| compound | space group | system | functional | result |
|---|---|---|---|---|
| InAl2NAs2 | P3m1 | (0001) plane strained biaxially by +3% | PET-OMAD-S (machine-learned potential) | energy relative to the unstrained cell 17.80 meV/atom; mean in-plane stress, positive in tension 4.538 GPa |
| AlSiCN | P3m1 | -2.4% biaxial strain in the (0001) plane | CHGNet 0.3.0+D3(BJ) (machine-learned potential) | energy relative to the unstrained cell 12.01 meV/atom; mean in-plane stress, positive in tension -8.341 GPa |
| Au2In2Sb | P-3m1 | -4.5% [11-20] uniaxial strain, lateral dimensions fixed | PET-OMAD-S (machine-learned potential) | energy relative to the unstrained cell 12.42 meV/atom; uniaxial stress, positive in tension -3.885 GPa |
| Nb8Ni3Ru | C2/m | (001) plane strained biaxially by -3% | PET-OMAD-S (machine-learned potential) | energy relative to the unstrained cell 18.93 meV/atom; mean in-plane stress, positive in tension -6.896 GPa |